- clean W(110) vs. a-Si3N4, σ(NH2) = 4.3 nm⁻², σ(NH) = 4.3 nm⁻², initial uptake of bis(cyclopentadienyl)dihydridomolybdenum after the inhibitor (dimethylamino)trimethylsilane (100 Pa; a full layer wherever it stays), gas-phase precursor at a pressure of 10 Pa: transition-state theory on rev-vdW-DF2//r²SCAN+rVV10 (no better than guessing on published processes) (remark: this method missed its lab check on sticking probabilities; first steps on ideal surfaces, not a film's selectivity; one patch of a glass that a learned potential made; the slab has a lower form; this approach missed its lab check on selectivity; uptake on W(110) is rough) log10 of the uptake rate on W(110) over that on Si3N4 (150 °C) 8.4, log10 of the uptake rate on W(110) over that on Si3N4 (250 °C) 6.9, log10 of the uptake rate on W(110) over that on Si3N4 (350 °C) 5.9